Simulation summary

| Compound | Space group | Functional | Result |
|---|---|---|---|
| LaSrO<sub>2</sub>Br | Cmcm, #63 | r²SCAN | V<sub>zz</sub> at the Br nucleus -4.57 ×10²¹ V/m²; Br-site field-gradient asymmetry parameter 0.04; modulus of the bromine nuclear quadrupole coupling e²Qq/h 34.1 MHz; highest pure quadrupole resonance frequency of bromine 17.0 MHz |
| Sn<sub>9</sub>Ca<sub>2</sub>Sr | P4/mmm, #123 | r²SCAN | V<sub>zz</sub> at the Sr nucleus 0.75 ×10²¹ V/m²; Sr-site field-gradient asymmetry parameter 0.00; modulus of the strontium nuclear quadrupole coupling e²Qq/h 5.54 MHz; highest pure quadrupole resonance frequency of strontium 0.923 MHz; V<sub>zz</sub> at the Ca nucleus -0.17 ×10²¹ V/m²; Ca-site field-gradient asymmetry parameter 0.00 |
| Ti<sub>8</sub>CO<sub>4</sub> | P-4m2, #115 | r²SCAN | V<sub>zz</sub> at the C nucleus -0.40 ×10²¹ V/m²; C-site field-gradient asymmetry parameter 0.00 |
| HfBaGe<sub>2</sub>O<sub>7</sub> | C2, #5 | r²SCAN | V<sub>zz</sub> at the Ba nucleus -18.6 ×10²¹ V/m²; Ba-site field-gradient asymmetry parameter 0.90; modulus of the barium nuclear quadrupole coupling e²Qq/h 106 MHz; highest pure quadrupole resonance frequency of barium 59.9 MHz; V<sub>zz</sub> at the Hf nucleus -17.3 ×10²¹ V/m²; Hf-site field-gradient asymmetry parameter 0.15 |